zirconium monotelluride (ZrTe) (space group #187) was studied in r2SCAN+SOC (remark: doubtful), where its density of states within about 0.2 eV of the Fermi level equals 0.140 states/eV per atom.
hcp niobium was studied in revTPSS, where its density of states within about 0.2 eV of the Fermi level equals 1.389 states/eV per atom.
the Mo-Pt-Al compound Mo₆PtAl (space group #200) (+2.25% uniaxial strain along [111]) was studied in PBEsol, where its density of states within about 0.2 eV of the Fermi level equals 0.542 states/eV per atom, its energy relative to the unstrained cell equals 6.007 meV/atom and its uniaxial stress, positive in tension equals 5.828 GPa.
Within LDA, rock-salt LaAs (space group Fm-3m) (at 1 GPa) (remark: doubtful) is found to have a density of states within about 0.2 eV of the Fermi level of 0.127 states/eV per atom.